DFT results

According to DFT-r2SCAN, Sr6In2O in Fm-3m has an Im ε_inter at ħω = 0.5 eV of 8.1, an Im ε_inter at ħω = 0.75 eV of 4.8, an Im ε_inter at ħω = 1 eV of 8.1, an Im ε_inter at ħω = 1.25 eV of 16, an Im ε_inter at ħω = 1.5 eV of 23 and an Im ε_inter at ħω = 2 eV of 13.